DFT results

| Crystal | System | Method | Remark | Result |
|---|---|---|---|---|
| gas-phase reaction Hf(CH3)2Cp2 + Si(CH3)(OSiH3)3 → Hf(CH3)3Cp + Si(OSiH3)3(cyclo[CHCHCHCHCH]) | second reactant: a molecular model of a methyl; surface modeled: a low-k organosilicate | ωB97X-D3(BJ) | - | distance between the Hf and C atoms of the reacting bond in the first reactant 2.50 Å; MBO(Hf–C) for the reacting bond in the first reactant 1.67; Hirshfeld charge of Hf in the first reactant 0.53 e; length of the silicon–carbon bond that reacts in the second reactant 1.84 Å; Mayer's bond order for the reacting silicon-carbon bond in the second-listed reactant 1.22; Hirshfeld charge q(Si) at the reaction centre of the second reactant 0.57 e |
| the transition state of the gas-phase reaction Hf(N(CH3)2)3Cp + Si(NH2)4 → Hf(N(CH3)2)3(NH2) + Si(NH2)3(cyclo[CHCHCHCHCH]) | singlet path; second reactant: a molecular model of an amino group; surface modeled: silicon nitride | ωB97X-D3(BJ) | another of the model's groups binds in the highest saddle, which may lie too low | interatomic distance R(Hf-C) of the cleaving bond 3.23 Å; Mayer bond order for the Hf-C bond being cleaved 0.15; interatomic distance R(Si-N) of the cleaving bond 1.80 Å; Mayer bond order for the Si-N bond being cleaved 0.93; d(Hf–N) of the forming bond 2.34 Å; MBO(Hf···N) for the bond being formed 0.51 |